With r²SCAN+D3(BJ), we obtain for Se2I2BrCl [P1] a mean nearest-neighbor distance d_NN(Br) of 2.929 Å.
With DFT-PBEsol, we obtain for W5Mo4 [I4/mmm] (-3% biaxial strain in the (100) plane, other dimensions held) a lowest optical phonon frequency at Γ (imaginary shown as negative) of 129.6 1/cm.